Computed values

compound, symmetry, system, theory, remark, result
Hf2NbSe3Te3, P3m1, -2% isotropic strain within the (0001) plane, PBEsol+DMFT, -, largest lasting moment of a d shell in the paramagnet 0.234 μB; largest instantaneous moment of a d shell 1.757 μB; mass enhancement of the quasiparticles 1.117
BaCaMn4As4, Pm, +1% isotropic strain within the (001) plane, PBEsol+DMFT, -, largest lasting moment of a d shell in the paramagnet 3.262 μB; largest instantaneous moment of a d shell 3.485 μB
3R-molybdenum disulfide, R3m, -, PBEsol+DMFT, -, largest lasting moment of a d shell in the paramagnet 0.000 μB; largest instantaneous moment of a d shell 1.719 μB
PdGaSn, R3m, -, PBEsol+DMFT, -, largest lasting moment of a d shell in the paramagnet 0.000 μB; largest instantaneous moment of a d shell 0.679 μB; mass enhancement of the quasiparticles 1.007
Fe2In, P-3m1, in the Fe2Al lattice, PBEsol+DMFT, -, largest lasting moment of a d shell in the paramagnet 1.696 μB; largest instantaneous moment of a d shell 2.244 μB
IrMn3Ag2, Pm, -3% isotropic strain within the (001) plane, PBEsol+DMFT, -, largest lasting moment of a d shell in the paramagnet 3.670 μB; largest instantaneous moment of a d shell 3.800 μB
Rh5Fe, P4/mmm, -, PBEsol+DMFT, not the ground state, largest lasting moment of a d shell in the paramagnet 2.029 μB; largest instantaneous moment of a d shell 2.546 μB
MnS, P42/mnm, at 7.5 GPa, PBEsol+DMFT, -, largest lasting moment of a d shell in the paramagnet 4.287 μB; largest instantaneous moment of a d shell 4.366 μB
FeCo2Ge4, C2/m, +1.6% isotropic strain within the (001) plane, PBEsol+DMFT, -, largest lasting moment of a d shell in the paramagnet 0.382 μB; largest instantaneous moment of a d shell 1.680 μB; mass enhancement of the quasiparticles 1.593
Ta4Rh, I4/m, -3% isotropic strain within the (001) plane, PBEsol+DMFT, -, largest lasting moment of a d shell in the paramagnet 0.056 μB; largest instantaneous moment of a d shell 1.267 μB; mass enhancement of the quasiparticles 1.016
Ga2PtNiN, P4/mmm, P = 10 GPa, PBEsol+DMFT, -, largest lasting moment of a d shell in the paramagnet 0.146 μB; largest instantaneous moment of a d shell 1.032 μB; mass enhancement of the quasiparticles 1.259
Mn2CoPd3, Cmmm, in the Mn2CoNi3 lattice, PBEsol+DMFT, -, largest lasting moment of a d shell in the paramagnet 3.122 μB; largest instantaneous moment of a d shell 3.380 μB
Mn4Co5, I4/mmm, +2.4% strain applied along the [100] axis, PBEsol+DMFT, -, largest lasting moment of a d shell in the paramagnet 3.442 μB; largest instantaneous moment of a d shell 3.626 μB
ordered Hf0.2Ti0.8N, I4/mmm, -, PBEsol+DMFT, -, largest lasting moment of a d shell in the paramagnet 0.114 μB; largest instantaneous moment of a d shell 1.450 μB; mass enhancement of the quasiparticles 1.186
SrFe2Se4, I4/m, +2.4% isotropic strain within the (001) plane, PBEsol+DMFT, -, largest lasting moment of a d shell in the paramagnet 1.129 μB; largest instantaneous moment of a d shell 2.104 μB; mass enhancement of the quasiparticles 2.401
Pt3NiS8, R-3m, -, PBEsol+DMFT, -, largest lasting moment of a d shell in the paramagnet 0.033 μB; largest instantaneous moment of a d shell 1.110 μB